{"compound": "Y3Pt4Si2", "space_group": "C2/m", "method": "DFT-r2SCAN", "unscreened plasma energy of free electrons [eV]": 3.78, "least unscreened plasma energy over polarisations [eV]": 2.86, "lowest plasmon [eV]": 15.07, "plasmonic quality −ε1/ε2 at 633 nm": 0.36, "sunlight absorbed by an opaque piece [%]": 41, "daylight through a 10 nm film [%]": 38}
{"compound": "Ca2CuAu3Sn4", "space_group": "P-4m2", "method": "DFT-r2SCAN", "unscreened plasma energy of free electrons [eV]": 5.39, "least unscreened plasma energy over polarisations [eV]": 5.27, "lowest plasmon [eV]": 12.37, "plasmonic quality −ε1/ε2 at 633 nm": 0.12, "sunlight absorbed by an opaque piece [%]": 38, "daylight through a 10 nm film [%]": 33}
{"compound": "CaPt3As", "space_group": "I4mm", "method": "DFT-r2SCAN", "unscreened plasma energy of free electrons [eV]": 3.76, "least unscreened plasma energy over polarisations [eV]": 3.50, "lowest plasmon [eV]": 13.89, "plasmonic quality −ε1/ε2 at 633 nm": 0.06, "sunlight absorbed by an opaque piece [%]": 43, "daylight through a 10 nm film [%]": 26}
{"compound": "Ag3Zn2Ga3", "space_group": "P-1", "method": "DFT-r2SCAN", "unscreened plasma energy of free electrons [eV]": 7.80, "least unscreened plasma energy over polarisations [eV]": 7.06, "lowest plasmon [eV]": 12.08, "plasmonic quality −ε1/ε2 at 633 nm": 0.96, "sunlight absorbed by an opaque piece [%]": 22, "daylight through a 10 nm film [%]": 19}
{"compound": "Ag5F", "space_group": "Cm", "method": "DFT-r2SCAN", "unscreened plasma energy of free electrons [eV]": 5.68, "least unscreened plasma energy over polarisations [eV]": 4.46, "lowest plasmon [eV]": 2.93, "interband onset [eV]": 0.38, "width of clear window above plasmon [eV]": 0.00, "plasmonic quality −ε1/ε2 at 633 nm": 1.3}
{"compound": "Sc4IrGa3", "space_group": "P4/mmm", "method": "DFT-r2SCAN", "unscreened plasma energy of free electrons [eV]": 3.46, "least unscreened plasma energy over polarisations [eV]": 2.77, "lowest plasmon [eV]": 14.42, "plasmonic quality −ε1/ε2 at 633 nm": 0.01, "sunlight absorbed by an opaque piece [%]": 43, "daylight through a 10 nm film [%]": 20}
{"compound": "La4PtAgAu2", "space_group": "R-3m", "method": "DFT-r2SCAN", "unscreened plasma energy of free electrons [eV]": 4.36, "least unscreened plasma energy over polarisations [eV]": 4.15, "lowest plasmon [eV]": 11.47, "plasmonic quality −ε1/ε2 at 633 nm": 0.34, "sunlight absorbed by an opaque piece [%]": 41, "daylight through a 10 nm film [%]": 36}
{"compound": "YPdAg", "space_group": "Cmcm", "method": "DFT-r2SCAN", "unscreened plasma energy of free electrons [eV]": 4.31, "least unscreened plasma energy over polarisations [eV]": 3.60, "lowest plasmon [eV]": 10.00, "plasmonic quality −ε1/ε2 at 633 nm": 0.66, "sunlight absorbed by an opaque piece [%]": 38, "daylight through a 10 nm film [%]": 45}
{"compound": "Y2Ga2Al", "space_group": "Immm", "method": "DFT-r2SCAN", "unscreened plasma energy of free electrons [eV]": 4.47, "least unscreened plasma energy over polarisations [eV]": 2.83, "lowest plasmon [eV]": 13.84, "plasmonic quality −ε1/ε2 at 633 nm": 0.03, "sunlight absorbed by an opaque piece [%]": 45, "daylight through a 10 nm film [%]": 30}
{"compound": "SmRh3C", "space_group": "Pm-3m", "method": "DFT-r2SCAN", "unscreened plasma energy of free electrons [eV]": 2.46, "lowest plasmon [eV]": 7.49, "sunlight absorbed by an opaque piece [%]": 49, "daylight through a 10 nm film [%]": 16, "mean interband ε2 from 800 to 2500 nm": 22}
{"compound": "CaRhIr2Al4", "space_group": "R-3m", "method": "DFT-r2SCAN", "unscreened plasma energy of free electrons [eV]": 3.51, "least unscreened plasma energy over polarisations [eV]": 1.32, "lowest plasmon [eV]": 17.70, "sunlight absorbed by an opaque piece [%]": 46, "daylight through a 10 nm film [%]": 24, "width of hyperbolic range [eV]": 0.09}
{"compound": "Sc2Mn3RhSi4", "space_group": "P-4m2", "method": "DFT-r2SCAN", "unscreened plasma energy of free electrons [eV]": 2.60, "lowest plasmon [eV]": 18.64, "sunlight absorbed by an opaque piece [%]": 46, "daylight through a 10 nm film [%]": 25, "width of hyperbolic range [eV]": 0.00, "mean interband ε2 from 800 to 2500 nm": 37}
{"compound": "Hf2GeAs", "space_group": "P4/mmm", "method": "DFT-r2SCAN", "unscreened plasma energy of free electrons [eV]": 5.19, "least unscreened plasma energy over polarisations [eV]": 5.09, "lowest plasmon [eV]": 19.14, "sunlight absorbed by an opaque piece [%]": 50, "daylight through a 10 nm film [%]": 28, "width of hyperbolic range [eV]": 0.00}
{"compound": "Ni6BP2", "space_group": "P-62m", "method": "DFT-r2SCAN", "unscreened plasma energy of free electrons [eV]": 3.81, "least unscreened plasma energy over polarisations [eV]": 3.14, "lowest plasmon [eV]": 22.53, "sunlight absorbed by an opaque piece [%]": 45, "daylight through a 10 nm film [%]": 19, "width of hyperbolic range [eV]": 0.00}
{"compound": "Cu3Ga7", "space_group": "Im-3m", "method": "DFT-r2SCAN", "unscreened plasma energy of free electrons [eV]": 5.96, "lowest plasmon [eV]": 14.41, "plasmonic quality −ε1/ε2 at 633 nm": 0.93, "sunlight absorbed by an opaque piece [%]": 19, "daylight through a 10 nm film [%]": 12, "mean interband ε2 from 800 to 2500 nm": 93}
{"compound": "TaNb2Tc3", "space_group": "P4/mmm", "method": "DFT-r2SCAN", "unscreened plasma energy of free electrons [eV]": 5.62, "least unscreened plasma energy over polarisations [eV]": 5.39, "lowest plasmon [eV]": 10.94, "sunlight absorbed by an opaque piece [%]": 40, "daylight through a 10 nm film [%]": 10, "width of hyperbolic range [eV]": 0.00}